DFT results

Q: What does r²SCAN give for rhombohedral Sn₂AuPd₄Ca (#166)?
A: The plasma frequency ω_p is 5.42 eV, the RMS Fermi velocity is 7.63 ×10⁵ m/s, the λ × ρ_0 is 13.2 ×10⁻¹⁶ Ω m², the minimum plasma frequency is 3.65 eV, the ħω_p (max) is 6.12 eV and the ρλ product along the best axis is 10.4 ×10⁻¹⁶ Ω m².

Q: What does r²SCAN give for La2Pd2Pt5Sb (P4/mbm)?
A: The plasma frequency ω_p is 2.30 eV, the RMS Fermi velocity is 3.63 ×10⁵ m/s, the λ × ρ_0 is 37.1 ×10⁻¹⁶ Ω m², the minimum plasma frequency is 2.19 eV, the ħω_p (max) is 2.49 eV and the ρλ product along the best axis is 31.7 ×10⁻¹⁶ Ω m².

Task: estimate the r²SCAN result for Ba4SrAu2 (Ima2).
Answer: plasma frequency ω_p 1.29 eV, RMS Fermi velocity 1.91 ×10⁵ m/s, λ × ρ_0 62.0 ×10⁻¹⁶ Ω m², minimum plasma frequency 1.26 eV, ħω_p (max) 1.31 eV and ρλ product along the best axis 60.1 ×10⁻¹⁶ Ω m²

Task: estimate the r²SCAN result for tetragonal PdNi₄La₂Ge₃ (#115).
Answer: plasma frequency ω_p 3.87 eV, RMS Fermi velocity 3.73 ×10⁵ m/s, λ × ρ_0 13.1 ×10⁻¹⁶ Ω m², minimum plasma frequency 2.28 eV, ħω_p (max) 4.46 eV and ρλ product along the best axis 9.90 ×10⁻¹⁶ Ω m²

Task: estimate the r²SCAN result for monoclinic Ni₃Ca₂Ge₂ (#12).
Answer: plasma frequency ω_p 3.28 eV, RMS Fermi velocity 4.05 ×10⁵ m/s, λ × ρ_0 20.6 ×10⁻¹⁶ Ω m², minimum plasma frequency 1.13 eV, ħω_p (max) 4.59 eV and ρλ product along the best axis 11.4 ×10⁻¹⁶ Ω m²

Task: estimate the r²SCAN result for tetragonal Rh₂LaBaN₂ (#115).
Answer: plasma frequency ω_p 4.54 eV, RMS Fermi velocity 6.77 ×10⁵ m/s, λ × ρ_0 16.4 ×10⁻¹⁶ Ω m², minimum plasma frequency 1.29 eV, ħω_p (max) 5.49 eV and ρλ product along the best axis 11.3 ×10⁻¹⁶ Ω m²

Q: What does r²SCAN give for Sc6MgAl (P4/mmm)?
A: The plasma frequency ω_p is 2.62 eV, the RMS Fermi velocity is 2.47 ×10⁵ m/s, the λ × ρ_0 is 19.9 ×10⁻¹⁶ Ω m², the minimum plasma frequency is 2.16 eV, the ħω_p (max) is 2.82 eV and the ρλ product along the best axis is 17.0 ×10⁻¹⁶ Ω m².

Q: What does r2SCAN+rVV10 give for tetragonal BiCaSr (#129)?
A: The plasma frequency ω_p is 1.35 eV, the RMS Fermi velocity is 4.44 ×10⁵ m/s, the λ × ρ_0 is 127 ×10⁻¹⁶ Ω m², the minimum plasma frequency is 1.14 eV, the ħω_p (max) is 1.69 eV and the ρλ product along the best axis is 93.4 ×10⁻¹⁶ Ω m².

Q: What does r²SCAN give for tetragonal CuNi₃Ca₂Ge₄ (#115)?
A: The plasma frequency ω_p is 5.04 eV, the RMS Fermi velocity is 5.84 ×10⁵ m/s, the λ × ρ_0 is 11.9 ×10⁻¹⁶ Ω m², the minimum plasma frequency is 4.06 eV, the ħω_p (max) is 5.46 eV and the ρλ product along the best axis is 9.67 ×10⁻¹⁶ Ω m².

Task: estimate the r²SCAN result for tetragonal Pt₂FeMo (#139).
Answer: plasma frequency ω_p 3.97 eV, RMS Fermi velocity 4.02 ×10⁵ m/s, λ × ρ_0 14.1 ×10⁻¹⁶ Ω m², minimum plasma frequency 3.94 eV, ħω_p (max) 4.03 eV and ρλ product along the best axis 13.9 ×10⁻¹⁶ Ω m²

Task: estimate the r²SCAN result for orthorhombic MoErC₂ (#62).
Answer: plasma frequency ω_p 3.34 eV, RMS Fermi velocity 4.07 ×10⁵ m/s, λ × ρ_0 19.8 ×10⁻¹⁶ Ω m², minimum plasma frequency 2.76 eV, ħω_p (max) 3.94 eV and ρλ product along the best axis 15.4 ×10⁻¹⁶ Ω m²

Q: What does r²SCAN give for Ca3Pt2In3 (P-62m)?
A: The plasma frequency ω_p is 4.42 eV, the RMS Fermi velocity is 5.40 ×10⁵ m/s, the λ × ρ_0 is 16.8 ×10⁻¹⁶ Ω m², the minimum plasma frequency is 3.97 eV, the ħω_p (max) is 5.21 eV and the ρλ product along the best axis is 12.1 ×10⁻¹⁶ Ω m².

Task: estimate the r²SCAN result for orthorhombic CoFe₇ (#71).
Answer: plasma frequency ω_p 6.10 eV, RMS Fermi velocity 5.30 ×10⁵ m/s, λ × ρ_0 9.19 ×10⁻¹⁶ Ω m², minimum plasma frequency 5.96 eV, ħω_p (max) 6.32 eV and ρλ product along the best axis 7.61 ×10⁻¹⁶ Ω m²

Q: What does r²SCAN give for HfPd4Au3 (P4/mmm)?
A: The plasma frequency ω_p is 4.00 eV, the RMS Fermi velocity is 6.80 ×10⁵ m/s, the λ × ρ_0 is 22.7 ×10⁻¹⁶ Ω m², the minimum plasma frequency is 2.96 eV, the ħω_p (max) is 4.43 eV and the ρλ product along the best axis is 19.1 ×10⁻¹⁶ Ω m².

Task: estimate the r2SCAN+rVV10 result for CuTe2 (P-3m1).
Answer: plasma frequency ω_p 7.47 eV, RMS Fermi velocity 10.2 ×10⁵ m/s, λ × ρ_0 9.33 ×10⁻¹⁶ Ω m², minimum plasma frequency 6.93 eV, ħω_p (max) 8.45 eV and ρλ product along the best axis 7.70 ×10⁻¹⁶ Ω m²

Q: What does r²SCAN give for tetragonal GaScY₂ (#123)?
A: The plasma frequency ω_p is 2.60 eV, the RMS Fermi velocity is 3.47 ×10⁵ m/s, the λ × ρ_0 is 28.2 ×10⁻¹⁶ Ω m², the minimum plasma frequency is 1.55 eV, the ħω_p (max) is 2.99 eV and the ρλ product along the best axis is 22.0 ×10⁻¹⁶ Ω m².